| formula | symmetry | method | result | measured |
|---|---|---|---|---|
| LaMgNi | P-62m | r²SCAN | shear elastic modulus 20.5 GPa; modulus of elasticity 55.0 GPa; ν 0.34; density 5.53 g/cm^3; B 57.2 GPa; universal elastic anisotropy index 0.64 | - |
| KNaBeCl4 | #11 | HSE | calculated energy band gap 6.86 eV | - |
| Rb4Pu3HfS8 | R-3m | r²SCAN+rVV10 | bulk resistivity times mean free path along the axis where the product is largest 323 ×10⁻¹⁶ Ω m²; degree of spin polarization of the current 100 % | - |
| As2Se3 | #166 | r²SCAN+rVV10 | electron effective mass in the ab plane 0.12 m_0; electron effective mass along c 0.52 m_0 | As2Se3 (phase not stated): electron mass = 0.36 m_e |